When orthorhombic MgSiN₂ (space group Pna2₁, No. 33) (biaxially strained by +2.25% in the (100) plane) is calculated with DFT-LDA, the volume per atom is 11 Å³/atom. We ran BEEF-vdW on TaCuAl (space group Imma, No. 74) and found that its ΔEf is -0.3 eV per atom. We ran DFT-LDA on CaMgIn2 (space group Fm-3m) and found that its ΔEf is -0.4 eV per atom. We ran TPSS on ScRh₂NiB (space group P4/mmm, No. 123) (biaxially strained by -3% in the (110) plane) and found that its average DOS within approximately ±0.2 eV of the Fermi level is 0.057 states/eV per atom. When Na2MgZrS4 (space group P2/m) is calculated with DSH, the calculated Eg (direct) is 2.611 eV. We ran HSE06+D3(BJ) on Hf₂PtSe₆ (space group R3̄, No. 148) and found that its softest optical mode frequency at q = 0 (negative if unstable) is 29.56 1/cm. When In₃GaP₄ (space group P4̄m2, No. 115) is calculated with r²SCAN, the mass density is 4.594 g/cm3, the mean nearest-neighbour distance is 2.493 Å, the unit cell dimension a is 4.089 Å, the c-axis lattice parameter is 11.63 Å and the mean distance between the phosphorus site and the 4 closest atoms is 2.510 Å. We ran GFN1-xTB (tight binding) on WSSe (space group P6̄m2, No. 187) (+1.2% [11̄00]/[0001] shear strain) (remark: doubtful: it relaxed to a cell whose proportions differ from the given one's by over 8%) and found that its softest optical mode frequency at q = 0 (negative if unstable) is 23.53 1/cm. When Li₂BaSnO₄ (space group I4̄2m, No. 121) is calculated with r²SCAN, the mass density is 4.943 g/cm3, the mean nearest-neighbour distance is 2.083 Å, the unit cell dimension a is 5.541 Å, the c-axis lattice parameter is 7.307 Å and the mean distance between the tin site and the 4 closest atoms is 1.968 Å. We ran r²SCAN on CeSnO₄ (space group P4/mmm, No. 123) and found that its volume per atom is 12 Å³/atom. We ran GGA-PBEsol on AgCu₄In (space group F4̄3m, No. 216) and found that its volume per atom is 14 Å³/atom. We ran vdW-DF2 on Pt₂AgZn (space group P4/mmm, No. 123) (P = 6 GPa) and found that its volume per atom is 17 Å³/atom.